Computed values

## AsN2Se2 (C2/m)
r2SCAN+rVV10 results
average As Bader charge: 0.66 e
average N Bader charge: -0.01 e
average Se Bader charge: -0.32 e

## Cs2ZnRu(CN)6 (Fm-3m)
r2SCAN results
modulus of rigidity: 10.1 GPa
elastic modulus: 28.8 GPa
Poisson coefficient: 0.42
density ρ: 3.28 g/cm3
bulk modulus: 61.6 GPa
Ranganathan–Ostoja-Starzewski anisotropy index: 7.1

## Ni8GaB2 (C2/m)
r2SCAN results
Bader volume averaged over Ni sites: 10.5 Å³
Bader volume averaged over Ga sites: 11.4 Å³
Bader volume averaged over B sites: 7.1 Å³

## C12H16I3KMnO15 (P1)
r2SCAN+U+rVV10 results
first-neighbor distance r(H–O): 0.98 angstrom
first-neighbor distance r(H–C): 1.09 angstrom
first-neighbor distance r(C–O): 1.21 angstrom
first-neighbor distance r(Mn–O): 2.16 angstrom
first-neighbor distance r(H–I): 2.48 angstrom
first-neighbor distance r(K–O): 2.73 angstrom

## AgTe2 (Pnnm)
r2SCAN+rVV10 results
zz component of the Ag electric-field-gradient tensor in its principal axis system: -1.09 ×10²¹ V/m²
quadrupole asymmetry parameter for silver: 0.53
zz component of the Te electric-field-gradient tensor in its principal axis system: 48.9 ×10²¹ V/m²
quadrupole asymmetry parameter for tellurium: 0.19

## Ag2PuBr6 (P21/c)
r2SCAN+rVV10 results
effective hole mass parallel to b: 1.6 m_e
hole mass along an axis tilted 17° from [10−1]: 1.7 m_e
effective mass of holes at 21° to the ab-plane normal: 9.1 m_e

## Sc3In2Al (P4/mmm)
r2SCAN results
11 component of the elastic stiffness tensor in Voigt notation: 110 GPa
12 component of the elastic stiffness tensor in Voigt notation: 54.0 GPa
13 component of the elastic stiffness tensor in Voigt notation: 57.5 GPa
33 component of the elastic stiffness tensor in Voigt notation: 118 GPa
44 component of the elastic stiffness tensor in Voigt notation: 67.9 GPa
66 component of the elastic stiffness tensor in Voigt notation: 55.5 GPa

## Sr2Ag3Ga5 (P-4m2)
r2SCAN results
real part of the dielectric function at 633 nm: -8.6
imaginary part of the relative permittivity at 633 nm: 17

## Sc3MnNi2 (P4/mmm)
r2SCAN results
11 component of the elastic stiffness tensor in Voigt notation: 155 GPa
12 component of the elastic stiffness tensor in Voigt notation: 62.5 GPa
13 component of the elastic stiffness tensor in Voigt notation: 62.4 GPa
33 component of the elastic stiffness tensor in Voigt notation: 122 GPa
44 component of the elastic stiffness tensor in Voigt notation: 52.3 GPa
66 component of the elastic stiffness tensor in Voigt notation: 52.4 GPa

## Ti4CrSi3 (I4/mcm)
r2SCAN results
Bader volume averaged over Ti sites: 10.9 Å³
Bader volume averaged over Cr sites: 12.5 Å³
Bader volume averaged over Si sites: 20.1 Å³

## Sb2OSe2 (Cmc21)
r2SCAN+SOC results
SOC-induced valence-band spin splitting: 49 meV
conduction-band spin splitting Δ_c: 300 meV

## SrCa5Se6 (C2/m)
r2SCAN+rVV10 results
conduction-band density-of-states effective mass: 0.99 m_e
effective density of states in the conduction band at 300 K: 2.5e+19 per cm³
energy difference between the first and second conduction bands: 0.61 eV
hole eff. mass: 0.77 m_e
valence-band density-of-states effective mass: 1.4 m_e
effective density of states in the valence band at 300 K: 4.4e+19 per cm³

## Y2Ir3Si4 (Cmce)
r2SCAN results
bare plasma frequency ω_pl: 3.34 eV
√⟨v_F²⟩: 4.32 ×10⁵ m/s
product of electrical resistivity ρ and carrier mean free path λ: 21.9 ×10⁻¹⁶ Ω m²
minimum plasma frequency: 2.89 eV
largest principal value of ω_p: 4.00 eV
product of bulk resistivity and mean free path (ρ_0λ) along the optimal axis: 16.9 ×10⁻¹⁶ Ω m²

## YAsS (Pnma)
r2SCAN results
interband imaginary permittivity ε″ at 3 eV: 8.4
interband imaginary permittivity ε″ at 5 eV: 9.3

## Cu2Br3F (C2/m)
r2SCAN+rVV10 results
V/N: 22.0 Å3/atom

## CaNi3P2 (C2/m)
r2SCAN results
width of the hyperbolic region: 0.00 eV
mean imaginary dielectric constant ε₂ due to interband transitions at wavelengths of 800 to 2500 nm: 30

## Al(SH)Se (Cm)
r2SCAN+rVV10 results
effective hole mass parallel to b: 0.45 m_e
a-axis hole effective mass: 2.6 m_e
hole effective mass perpendicular to the ab plane: 28 m_e

## Th2ZrB6C3 (P6/mmm)
r2SCAN results
first-neighbor distance r(B–C): 1.51 angstrom
first-neighbor distance r(Zr–B): 2.55 angstrom
first-neighbor distance r(Th–C): 2.63 angstrom

## LiInThCl6 (P-31c)
r2SCAN+rVV10 results
computed smallest direct gap: 3.42 eV
computed band gap with SOC: 3.32 eV

## Er3Cu4Ge4 (Immm)
r2SCAN results
modulus of rigidity: 76.8 GPa
elastic modulus: 187 GPa
Poisson coefficient: 0.22
density ρ: 9.28 g/cm3
bulk modulus: 111 GPa
Ranganathan–Ostoja-Starzewski anisotropy index: 0.09

## Hf2NiN (Cmcm)
r2SCAN results
unscreened Drude plasma energy: 4.66 eV
lowest bare plasma energy over all polarisations: 2.18 eV
position of the lowest plasmon resonance: 17.47 eV
Q_LSP (−ε′/ε″) at 633 nm: 0.03
solar absorptivity of the opaque material: 41 %
visible transmittance T_vis at a film thickness of 10 nm: 28 %

## PtCuAg (I4mm)
r2SCAN results
unscreened Drude plasma energy: 7.06 eV
lowest bare plasma energy over all polarisations: 6.25 eV
Q_LSP (−ε′/ε″) at 633 nm: 0.33
solar absorptivity of the opaque material: 32 %
visible transmittance T_vis at a film thickness of 10 nm: 25 %
width of the hyperbolic region: 0.00 eV

## Y4BiSe3 (Cmmm)
r2SCAN+rVV10 results
DOS(E_F): 0.41 per eV per atom

## C18H15Cl2N3O2 (P-1)
r2SCAN+rVV10 results
V/N: 10.4 Å3/atom